With HSE06+D3, we obtain for AlHTe (Pbca) a calculated E_g^dir of 3.49 eV, a D_calc of 4.01 g/cc and an energy above the convex hull of competing phases of 53 meV/atom.
With HSE06 hybrid DFT, we obtain for Al₂O₃ (R3m) a calculated E_g^dir of 6.07 eV, a D_calc of 3.76 g/cc and an energy above the convex hull of competing phases of 107 meV/atom. Measurements on Al2O3 (phase not stated) find a density of 4 g/cm³ (fiber). Measurements on Al2O3 (sapphire, R-3c) find a band gap of 9.0 eV (300 K).
With r2SCAN meta-GGA, we obtain for ordered CdGe₀.₅Si₀.₅P₂ (I4̄) a calculated E_g^dir of 1.70 eV.
Calculations on KAsP₂O₇ (P2₁/c) with HSE06 hybrid DFT yield a calculated E_g^dir of 6.21 eV and a calculated E_gap with SO coupling of 6.20 eV.
Calculations on In2GaSiS3 (P-3m1) with HSE06+D3 yield a calculated E_g^dir of 1.51 eV, a calculated E_gap with SO coupling of 1.51 eV, a D_calc of 4.33 g/cc and an energy above the convex hull of competing phases of 36 meV/atom.
Calculations on ordered CaTa₀.₅Nb₀.₅O₂F (Pm) with HSE06 hybrid DFT yield a calculated E_g^dir of 2.16 eV.
Calculations on CsSi₈H (P2₁/m) with HSEsol yield a calculated E_g^dir of 0.80 eV, a D_calc of 2.85 g/cc and an energy above the convex hull of competing phases of 47 meV/atom.
Calculations on ThH2S (Pmmn) with HSE06 hybrid DFT yield a calculated E_g^dir of 2.64 eV.
With HSE06 hybrid DFT, we obtain for InAsF₆ (R3̄) a calculated E_g^dir of 4.69 eV and a calculated E_gap with SO coupling of 4.50 eV.
With r2SCAN meta-GGA, we obtain for PbBiMnO₄ (Pbam) a calculated E_g^dir of 0.94 eV and a calculated E_gap with SO coupling of 0.94 eV.
Calculations on NaTl2ScF6 (Fm-3m) with HSE06 hybrid DFT yield a calculated E_g^dir of 5.72 eV.
Calculations on MgPtO₃ (C2/m) with HSE06 hybrid DFT yield a calculated E_g^dir of 3.56 eV.
With HSE06 hybrid DFT, we obtain for SrAlGeBO6 (P21/c) a calculated E_g^dir of 5.99 eV.
With HSE06+D3, we obtain for As₂Se₂S (R3̄m) a calculated E_g^dir of 0.66 eV, a calculated E_gap with SO coupling of 0.57 eV, a D_calc of 5.44 g/cc and an energy above the convex hull of competing phases of 32 meV/atom. Experimentally, As2Se2S (amorphous) has an optical gap of 1.94 eV.
With HSE06 hybrid DFT, we obtain for ordered Cs₂Hg₁.₅Zn₁.₅GeSe₆ (C2/c) a calculated E_g^dir of 1.85 eV.
Calculations on orthorhombic ZnGeN₂ with HSE06 hybrid DFT yield a calculated E_g^dir of 3.25 eV. Measurements on it find a band gap of 3.3 eV (orthorhombic).
Calculations on HfAl₄C₄ (P3̄m1) with HSE06 hybrid DFT yield a calculated E_g^dir of 1.34 eV.
With HSE06+D3, we obtain for GaTeCl (Pnnm) a calculated E_g^dir of 3.17 eV, a D_calc of 4.64 g/cc and an energy above the convex hull of competing phases of -44 meV/atom. Experiment gives GaTeCl (phase not stated) a density of 4.17 g/cm³.
Calculations on Na₃Cu₃SeS₂ (Cmcm) with HSE06 hybrid DFT yield a calculated E_g^dir of 1.46 eV and a calculated E_gap with SO coupling of 1.45 eV.
Calculations on Sr3V3Mo4S14F3 (P-6) with HSE06 hybrid DFT yield a calculated E_g^dir of 1.59 eV.
Calculations on Rb₂Te₂ (Pbam) with HSE06 hybrid DFT yield a calculated E_g^dir of 1.26 eV and a calculated E_gap with SO coupling of 1.12 eV.
Calculations on Ba₂AuSb (Fm3̄m) with HSE06 hybrid DFT yield a calculated E_g^dir of 1.34 eV.
Calculations on Mg4NiO5 (I4/mmm) with r²SCAN+U yield a calculated E_g^dir of 3.99 eV.
Calculations on CsSb₂I₇ (Fmm2) with HSE06 hybrid DFT yield a calculated E_g^dir of 1.25 eV and a calculated E_gap with SO coupling of 0.95 eV.
Calculations on LuCdF₅ (C2/c) with PBE0 yield a calculated E_g^dir of 7.41 eV, a D_calc of 5.38 g/cc and an energy above the convex hull of competing phases of 62 meV/atom.
With HSE06 hybrid DFT, we obtain for Si2OS3 (R-3) a calculated E_g^dir of 5.18 eV.
With HSE06 hybrid DFT, we obtain for BaNiO₃ (P6₃cm) a calculated E_g^dir of 3.29 eV.
Calculations on Ga6GeAs4TeSe4 (P1) with r2SCAN meta-GGA yield a calculated E_g^dir of 0.91 eV.
Calculations on Ca₃Pd₂O₆ (C2/c) with r2SCAN meta-GGA yield a calculated E_g^dir of 1.74 eV.
With HSE06 hybrid DFT, we obtain for KNaLiAs (P3̄m1) a calculated E_g^dir of 1.00 eV.
With HSE06 hybrid DFT, we obtain for ZnHfN₂ (Pna2₁) a calculated E_g^dir of 4.26 eV, a D_calc of 8.37 g/cc and an energy above the convex hull of competing phases of 64 meV/atom.
Calculations on Al₇Te₁₀ (R32) with HSE06 hybrid DFT yield a calculated E_g^dir of 2.16 eV.